Simulation summary

amorphous HfO₂ with 6.7 OH per 100 Å² of surface, reaction O-H* + InCp → O-In* + CpH (InCp = (cyclopentadienyl)indium) at a full inhibitor layer of (dimethylamino)trimethylsilane (bound by SiMe3(NMe2) + H* → SiC3H9* + C2H7N; 2.5 per nm²), A = 1.19 nm² per cell
functional: ωB97M-V//r2SCAN+rVV10
remark: not checked against measurements; one patch of a glass that a learned potential made
transition-state energy (relative to the separated reactants): 0.65 eV
activation barrier (from the adsorbed state): 1.42 eV
shift of the transition-state energy by the inhibitor (inhibited less uninhibited surface, each at its best site): 0.49 eV
reaction energy (from the separated reactants to the adsorbed products): -0.55 eV
reaction energy (from the separated reactants to the separated products): 0.05 eV

amorphous SiO₂ with 4.1 OH per 100 Å² of surface, reaction O-[C3H9Si]* + TiI4 → O-TiI3* + [C3H9Si]I at a full inhibitor layer of (dimethylamino)trimethylsilane (bound by SiMe3(NMe2) + H* → SiC3H9* + C2H7N; 2.8 per nm²), A = 1.45 nm² per cell
functional: optB88-vdW//r2SCAN+rVV10
remark: not checked against measurements; one patch of a glass that a learned potential made; the slab has a lower form
transition-state energy (relative to the separated reactants): 1.73 eV
activation barrier (from the adsorbed state): 2.37 eV
reaction energy (from the separated reactants to the adsorbed products): 0.25 eV
reaction energy (from the separated reactants to the separated products): 0.02 eV

bare (0001) face of ruthenium, reaction Hf(NMe2)4 → C8H23HfN4* + H* (by C-H scission; Hf(NMe2)4 = tetrakis(dimethylamido)hafnium) at a full inhibitor layer of diethyl disulfide (bound by Et2S2 → 2 C2H5S*; 2.5 per nm²), less one molecule per cell,, A = 1.57 nm² per cell
functional: r2SCAN+rVV10
remark: not checked against measurements; an unconfirmed saddle
transition-state energy (relative to the separated reactants): -0.60 eV
activation barrier (from the adsorbed state): 0.82 eV
shift of the transition-state energy by the inhibitor (inhibited less uninhibited surface, each at its best site): 2.97 eV

bare (110) face of tungsten, reaction [C4H9S]* + SiH3(NSi2H6) → NSi2H6* + [C4H9S]SiH3 at a full inhibitor layer of butanethiol (bound by BuSH → C4H9S* + ½ H2; 6.1 per nm²), less one molecule per cell,, A = 1.48 nm² per cell
functional: rev-vdW-DF2//r2SCAN+rVV10
remark: not checked against measurements; the reference layer relaxed to a lower form; the top may be a constrained point on the way into the layer
transition-state energy (relative to the separated reactants): 0.90 eV